Calculated properties

When hexagonal palladium monotelluride (ε_[0001] = -0.75%, uniaxial) is calculated with DFT-PBEsol, the D(E) averaged from about 0.2 eV below to about 0.2 eV above E$_{F}$ is 0.507 states/eV per atom, the strain energy is 0.419 meV atom⁻¹ and the tension-positive uniaxial stress is -0.916 GPa.
When Sr$_{6}$AsN (#12) (ε_[100] = -3%, uniaxial) is calculated with r2SCAN+D3(BJ)-ATM, the D(E) averaged from about 0.2 eV below to about 0.2 eV above E$_{F}$ is 0.764 states/eV per atom, the strain energy is 3.741 meV atom⁻¹ and the tension-positive uniaxial stress is -0.912 GPa.
We ran TASK on ScRuCo2C (P4/mmm) (+2% biaxial strain in the (001) plane, other dimensions held) and found that its D(E) averaged from about 0.2 eV below to about 0.2 eV above E$_{F}$ is 0.386 states/eV per atom, its electron spin polarization in an energy window around E$_{F}$ is -15.94 % and its largest local magnetic moment (spin contribution) is 1.143 Bohr magnetons.
We ran WC on ScAgAlSn (#47) (cell parameters taken from ScAgGaSn) and found that its D(E) averaged from about 0.2 eV below to about 0.2 eV above E$_{F}$ is 0.356 states/eV per atom and its average band velocity magnitude at E$_{F}$ is 7.082 10⁵ m/s.
When Mo$_{2}$Cu (#139) is calculated with rVV10, the D(E) averaged from about 0.2 eV below to about 0.2 eV above E$_{F}$ is 1.112 states/eV per atom and the average band velocity magnitude at E$_{F}$ is 2.564 10⁵ m/s.
We ran DFT-PBEsol on CaScLi$_{2}$Ga$_{2}$ (#164) (cell parameters taken from CaScCu$_{2}$Ga$_{2}$) and found that its D(E) averaged from about 0.2 eV below to about 0.2 eV above E$_{F}$ is 0.601 states/eV per atom.
We ran DFT-HSE06 on ordered Mg$_{0.875}$Zn$_{0.125}$ (#225) (remark: doubtful: the k-mesh, or the interpolation on it, may be too coarse) and found that its D(E) averaged from about 0.2 eV below to about 0.2 eV above E$_{F}$ is 0.413 states/eV per atom.
When Hf$_{2}$V$_{3}$Ag (#166) is calculated with HSEsol+SOC, the D(E) averaged from about 0.2 eV below to about 0.2 eV above E$_{F}$ is 0.824 states/eV per atom.